First-principles data

Q: What does r2SCAN on r2SCAN+rVV10 geometries give for a surface Y atom (bonded to 5 O, and to 2 C of the adsorbate; 1.6 Å below the adsorbate-free surface's top heavy atom) beside the adsorbed product of the step OH* + aniline → NHPh* + H2O on hydroxylated bixbyite Y2O3(111), with 3.1 bridging OH per nm² (coverage 0.52 per nm²) (remark: the product may have lower forms)?
A: The initial-state Bader charge of Y (no core hole) is 2.18 e and the final-state partial charge on Y from Bader analysis, including the charge of the core hole is 2.46 e.